Formula; Space group; Case; Functional; Remark; Result
gas-phase reaction Zn(nBu)Cl → ZnCl + nBu; -; -; a collision-limit estimate on CCSD(T)//PBE0-D3(BJ); not checked against measurements; "upper-bound log10 k(p→∞) at 200 °C, with k in s⁻¹ -15.8; upper-bound log10 k(p→∞) at 300 °C, with k in s⁻¹ -9.7; upper-bound log10 k(p→∞) at 400 °C, with k in s⁻¹ -5.5"
bare Mo(110); -; ordered monolayer of the alkyne C6H10 (R-C≡CH → RCC* + ½ H2, R = butyl), 3.58 molecules per nm², 1 per cell; optB88-vdW on rev-vdW-DF2 geometries; not checked against measurements; SAM formation energy per molecule vs the unfunctionalized surface and gas-phase precursor (negative if exothermic) -3.68 eV
H atom in an interstitial position near the boundary between orthorhombic Hf₀.₅Zr₀.₅O₂(100) and amorphous SiO₂; -; 4.1 Å into the orthorhombic Hf0.5Zr0.5O2 from interface 2, bonded to 1 O at charge +1, bonded to 1 Hf + 2 Zr at charge -1; hybrid DFT (HSE06); "one site in one model; one charge is only metastable; the H stays a proton, with its electrons on the stack's own atoms; its depth differs with its charge; this method missed its lab check"; "(+1/0) charge transition level above the VBM of orthorhombic Hf₀.₅Zr₀.₅O₂ 5.82 eV; transition level below conduction band of orthorhombic Hf0.5Zr0.5O2 (+1/0) -0.26 eV; thermodynamic transition level ε(+1/0) relative to the valence band maximum of amorphous SiO₂ 6.22 eV; energy from the +1/0 transition level up to the amorphous SiO₂ CBM 1.26 eV"
amorphous In-Ga-Zn oxide (In:Ga:Zn = 10:1:1); -; In atom (bonded to 6 O at 2.08 to 2.46 Å), defect-free, quenched sample 1; LAK on r2SCAN geometries; "such values missed their lab check, which had only other elements; a learned potential made the glass; the sign means little, as η is near 1"; QCC C_Q for In-115 -196 MHz
freestanding HfO₂ membrane with (011) faces and 8 cation layers, derived from the polar oIII polymorph (Pca2_1); -; polar axis c, bare, faces named by its polarization as cut; r2SCAN+rVV10; "not checked against measurements; the film left that phase as it relaxed, and what it became depends on the search"; "average bond length of 3-fold coordinated O at the positive polar surface 2.14 Å; average Bader charge of 3-fold coordinated O on the positive polar surface -1.31 e"
hydroxylated bixbyite In2O3(111), with 3.4 bridging OH per nm², after adsorbing 1.1 HF per nm²; -; 1.78 nm² cell; r2SCAN+rVV10; a rebuilt layer, which a real surface needn't reach; "mean net atomic charge (Bader) before modification, surface O that gains 1 added H neighbors -1.25 e; avg. Bader partial charge, surface O carrying 1 added H, after modification -1.26 e; initial mean bond distance to back-bonded In neighbors, intact bonds, for surface O that takes up 1 added H 2.168 Å; mean O–In back-bond length after modification, intact back bonds of surface O bonded to 1 added H 2.254 Å"
bare NiSi(010), in the setting Pnma, whose b is the shortest axis; -; "surface Ni atom (bonded to 4 Si, and to Br of the adsorbate; 0.2 Å above the adsorbate-free surface's top heavy atom) beside reacted SiBr4 (split into Br3Si (on Ni and Si) and Br (on Si)), coverage 0.89 per nm²"; PBEsol ΔSCF on r2SCAN+rVV10 geometries; "its lab check passed, but had no case like this; the thin slab distorts; the surface is metastable, as it has a lower form; its calibration, in a metal, may not carry over; other products may be lower"; binding energy E_b of the nickel 2p3/2 level with respect to the Fermi energy after calibration to one experimental line 852.85 eV
amorphous multicomponent oxide with In, Ga and Zn cations in a mole ratio of 4:1:1; -; "O atom (neighbours In at 2.09 Å (which has 5 O), In at 2.18 Å (5 O), In at 2.27 Å (5 O), In at 2.41 Å (5 O); 2.61 Å from the defect) at an O vacancy (charge 0; the missing O was bonded to 2 In and 1 Ga; nearest metals In at 1.6 Å, In at 1.8 Å, Ga at 2.8 Å, In at 3.2 Å and In at 3.9 Å)"; r2SCAN with half a core hole; "such values missed their lab check; a learned potential made the glass; includes a lasting rearrangement of the glass"; "O K-edge XAS onset shift vs. the same atom in the defect-free structure -0.12 eV; O K-edge XANES centroid shift (same atom, with defect minus without) -0.42 eV"
Ag; #225; freestanding [110]-oriented nanowire, 1.03 nm in diameter,, 14 atoms per repeat; DFT (r2SCAN); -; "bond deficit of the ideal cut normalised to the bulk bond count (r_cut = 3.48 Å) 25 %; fraction of atoms with CN < CN_bulk in the ideal bulk-truncated structure 71 %"
MgSiO₃ with an amorphous structure; -; reaction Si-O + H2O → Si-OH + H-O of one molecule with one Si-O bond, at one 1.62 Å bond picked as typical, with the attacked Si bonded to 4 O, and the leaving O to 1 Si and 2 Mg at angles of 98° and 130° to the bond; PBE0-D3(BJ) on r2SCAN+rVV10 geometries; "the same calculation in r2SCAN+rVV10 missed its lab check on reaction energies; a learned potential made the glass; other bonds change too; the search is unsure in glasses with a metal; the attacked bond doesn't fully break"; ΔE_r with respect to the isolated gas molecule and the empty glass host (exothermic if < 0) 0.37 eV
a-Si₃N₄ slab terminated by NH₂ (4.3 nm⁻²) and NH (4.3 nm⁻²); -; "bis(cyclopentadienyl)dimethylhafnium adsorbed on a full inhibitor layer of acetylacetone (enol) (bound by Hacac + NH2* → C5H7O2* + NH3; 3.4 per nm²), 1.16 nm² cell, gas at 10 Pa"; transition-state theory on ωB97M-V//r2SCAN+rVV10; "not checked against measurements; one patch of a glass that a learned potential made; the slab has a lower form; with estimated vibrations"; log10 θ_eq of the intact molecule at 250 °C, neglecting reactions -6.6
In-Ga-O in the amorphous phase (In:Ga at. ratio 2:1); -; O atom (bonded to 3 In and 1 Ga at 2.11 to 2.22 Å), defect-free, quenched sample 2; HSE06 on r2SCAN geometries; "such values missed their lab check; a learned potential made the glass"; ¹⁷O C_Q -1.99 MHz